According to DFT-HSE06, Cs$_4$Sn$_2$BrCl$_3$I$_4$ (C2/m) has a mean bond length at the Cl site for 2-fold coordination of 2.815 Å and a mean bond length at the Br site for 2-fold coordination of 2.939 Å.
According to DFT-r2SCAN, HgIn$_2$PbICl$_3$ (Cm) has a mean bond length at the Cl site for 2-fold coordination of 2.920 Å and a mean bond length at the I site for 2-fold coordination of 3.248 Å.
At the DFT-HSE06 level, RbCdBiBr5Cl (P1) shows a mean bond length at the Cl site for 2-fold coordination of 2.703 Å.
At the DFT-PBEsol level, CaH$_4$O$_2$Cl$_2$ (C2/m) shows a mean bond length at the Cl site for 2-fold coordination of 2.134 Å.